Computed values

## Hf₄Zr₈C₈S₅ (Pm, #6)
r2SCAN results
bulk modulus K: 168 GPa

## Mg₂Sc₃Hf₃N₈ (C2/m, #12)
r2SCAN results
E_f: -1.92 eV/atom

## TiTa₂O₇ (P-1, #2), elements: metals
HSE06 results
lowest antisite pair formation energy: -0.02 eV

## BaLaZr₃Ru₂SnSe(001) surface (P4/nmm, #129)
r2SCAN results
surface energy per unit area: 0.31 J/m^2

## LiCaYMoO6 (Pc)
r2SCAN results
E_f: -2.90 eV/atom

## In2AlSb3 (P42/mnm)
r²SCAN+rVV10 results
theoretical band gap: 0.73 eV

## Gd₈V₇O₂₄ (P-1, #2)
r2SCAN results
Young's modulus of elasticity: 214 GPa

## KSc₃O₅ (Pnma, #62)
r²SCAN+rVV10 results
atomic volume: 13.6 Å³/atom